Calculated properties

Crystal	Space group	Case	experimental value	Functional	Remark	Result
ordered Si0.75Ge0.25O2	P3, trigonal	-	-	PBE	-	crystallographic density Dx 2.359 g/cm3; mean nearest-neighbour (NN) spacing 1.642 Å; unit-cell parameter a 5.116 Å; c-axis length 8.844 Å; Si–neighbour distance averaged over the 4 closest atoms 1.635 Å
Sb2Se2Te	R-3m, rhombohedral	ultrathin sheet, 1 layer	-	WC	-	electron band mass 0.10 m0
WPCl	-	neutral antisite P on the Cl sublattice (P_Cl) in a sheet, 36-atom cell, from the pure elements	-	PET-OMat-S (machine-learned potential)	-	energy of formation 0.8 eV
InGaAl2N4	P2221, orthorhombic	-	-	PBE	-	calculated largest energy gap near the Fermi level 1.837 eV; calculated electronic gap between occupied and empty levels 1.837 eV
Hf2TiS3Se3	P3m1, trigonal	I substituting for Se (I_Se) (site 1 of 3), 1 in 12	-	PBE+D3(BJ)	doubtful: the moment doesn't fit the electron count, so bands are partly filled on this k-mesh	calculated electronic gap between occupied and empty levels 0.000 eV
ordered Si0.125Ge0.875	P-43m, cubic	-	-	PBEsol	-	average volume per atom 23 Å³ per atom
CdZnSe2	P3m1	(11-20) surface, 4.2 Å film	-	PBE	-	ionization energy 6.0 eV
PtAs2	P-3m1, trigonal	neutral missing Pt atom (v_Pt), 27-atom cell	-	r²SCAN+rVV10	-	N(E) within ~0.4 eV of EF 0.352 states/eV per atom
GeSi5N8	I-4	O substituting for N (next to 1 Ge and 2 Si), 1 in 16	-	PBEsol	-	unit-cell parameter a 6.517 Å; c-axis length 6.613 Å; average nearest-neighbor distance at the 3-coordinate dopant site 1.879 Å; relative change in mean atomic volume 1.509 %
α-FeF3	-	-	ordered moment = 4.45 μB (rhombohedral, for Fe, neutron diffraction)	r2SCAN	not the ground state; doubtful	largest atomic spin magnetic moment 4.328 μB
NiAg3	P4/mmm, tetragonal	-	-	SevenNet-l3i5 (machine-learned potential)	doubtful: it relaxed to a cell whose proportions differ from the given one's by over 8%	formation energy per atom 0.2 eV per atom
(11-20) NaFeO2 surface	R-3m, rhombohedral	5.7 Å film	-	RPBE	-	N(E) within ~0.2 eV of EF 0.608 states/eV per atom; spin polarisation of the electronic states near the Fermi level -1.41 %; largest atomic spin magnetic moment 2.600 μB